DFT results

compound; symmetry; theory; remark; mixing energy relative to Al₂PSb and Al₂PAs in the P4̄m2 structure [meV/atom]
Al6P3Sb2As; C2; PBE+D3(BJ); doubtful: it includes the strain energy of another functional's geometry; 4.649